gaseous TiF3(NMe3), name: trifluoro(trimethylamine)titanium
functional: ωB97M-V//ωB97X-D3(BJ)
remark: not checked against measurements
adiabatic ionization energy: 6.82 eV

gaseous CHF2OCH3, name: difluoromethyl methyl ether
functional: r2SCAN-D4//ωB97X-D3(BJ)
adiabatic ionization energy: 10.67 eV

gaseous BMe(NCO), name: (isocyanato)(methyl)boron
functional: ωB97M-V//ωB97X-D3(BJ)
remark: not checked against measurements
adiabatic ionization energy: 6.08 eV

gaseous AlH(NH2)2, name: diamidohydridoaluminium
functional: ωB97M-V//ωB97X-D3(BJ)
remark: not checked against measurements
adiabatic ionization energy: 9.19 eV